Calculations on Ag₂SSe (space group Cm) with DFT (r2SCAN) yield a volume of 21 Å³/atom.
With DFT (r2SCAN), we obtain for Al₂Cu₃FeHf₂ (space group P3m1) a volume of 15 Å³/atom.
Calculations on CsFeO2 (space group Pbca) with r2SCAN+U yield a volume of 18 Å³/atom.
With r2SCAN+rVV10, we obtain for Br₆Cs₂KTl₃ (space group C2/m) a volume of 38 Å³/atom.
With DFT (r2SCAN), we obtain for Ga₄NiRh₃Sr₂ (space group P4̄m2) a volume of 19 Å³/atom.
Calculations on AlFeO₈W₂ (space group P1̄) with r2SCAN+U yield a volume of 10 Å³/atom.
Calculations on CeCs₂La₂S₆ (space group C2/m) with r2SCAN+rVV10 yield a volume of 34 Å³/atom.
Calculations on NbO₄V (space group P2/c) with r2SCAN+U yield a volume of 11 Å³/atom.
Calculations on PSeYZr (space group R3m) with DFT (r2SCAN) yield a volume of 21 Å³/atom.
With DFT (r2SCAN), we obtain for CdF₄Na₂ (space group Pbam) a volume of 13 Å³/atom.
Calculations on Ga₉Pd₃Y₂ (space group C2/c) with DFT (r2SCAN) yield a volume of 17 Å³/atom.
Calculations on C₁₀H₁₀Cl₂N₂O₈ (space group P2₁/c) with r2SCAN+rVV10 yield a volume of 10 Å³/atom.
Calculations on InNa₂Pt₃ (space group R3̄m) with DFT (r2SCAN) yield a volume of 19 Å³/atom.
Calculations on C₁₂H₁₁NO₂S (space group P1̄) with r2SCAN+rVV10 yield a volume of 10 Å³/atom.
With r2SCAN+rVV10, we obtain for Br₄OPaRb (space group C2/m) a volume of 31 Å³/atom.
With DFT (r2SCAN), we obtain for WMoPd4 (space group P4/mmm) a volume of 15 Å³/atom.
With DFT (r2SCAN), we obtain for Ba₃O₉Ru₂Sc (space group P3̄m1) a volume of 13 Å³/atom.
Calculations on IrMg₅Pd₄ (space group P4/mmm) with DFT (r2SCAN) yield a volume of 15 Å³/atom.
Calculations on Ba₂GaIn₃Zn₄ (space group P4̄m2) with DFT (r2SCAN) yield a volume of 25 Å³/atom.
With r2SCAN+rVV10, we obtain for Br₈K₂Th (space group C2/m) a volume of 39 Å³/atom.
Calculations on B₆Hf₂Ni₂₁ (space group Fm3̄m) with DFT (r2SCAN) yield a volume of 10 Å³/atom.
Calculations on Ti4MoSe4 (space group I4/m) with DFT (r2SCAN) yield a volume of 18 Å³/atom.
With DFT (r2SCAN), we obtain for Li₄O₄Pu (space group C2/m) a volume of 12 Å³/atom.
Calculations on CEu₂GeO₇ (space group P1̄) with DFT (r2SCAN) yield a volume of 13 Å³/atom.
With r2SCAN+U, we obtain for CaScPu2O8 (space group P2) a volume of 14 Å³/atom.
Calculations on MgPtSi₂ (space group P2₁/m) with DFT (r2SCAN) yield a volume of 17 Å³/atom.
With DFT (r2SCAN), we obtain for B₂F₈NaTl (space group P3̄) a volume of 15 Å³/atom.
With DFT (r2SCAN), we obtain for CaO₁₉Ti₈Zn₂ (space group P1) a volume of 11 Å³/atom.
With DFT (r2SCAN), we obtain for Ga₅Ge₃Sr₂ (space group P4̄m2) a volume of 22 Å³/atom.
Calculations on AgGaMg (space group Pmma) with DFT (r2SCAN) yield a volume of 18 Å³/atom.
Calculations on In₂Sc₃Se₆ (space group C2/m) with r2SCAN+rVV10 yield a volume of 25 Å³/atom.
Calculations on NdNiIn4 (space group Cmcm) with DFT (r2SCAN) yield a volume of 22 Å³/atom.